Within PBE0, Sr(N3)F in P-6m2 is found to have a magnetic moment per atom of 0.0 μB/atom.

Nb₂PbO₆ in R3m was studied in DFT (r2SCAN), where its magnetic moment per atom equals 0.0 μB/atom.

MoInS₂ in R3m was studied in DFT (r2SCAN), where its magnetic moment per atom equals 0.0 μB/atom.

Within HSE06+D3, SrC₂ in Cmce is found to have a magnetic moment per atom of 0.0 μB/atom.

Within r2SCAN+rVV10, GaHfSb in P4/nmm is found to have a magnetic moment per atom of 0.0 μB/atom.

Within DFT (r2SCAN), ReWB₈ in P6̄m2 is found to have a magnetic moment per atom of 0.0 μB/atom.

delafossite AlAuO₂ in R3̄m was studied in r2SCAN+rVV10, where its magnetic moment per atom equals 0.0 μB/atom.

Within r2SCAN+rVV10, SnAgSbSe₃ in P3m1 is found to have a magnetic moment per atom of 0.0 μB/atom.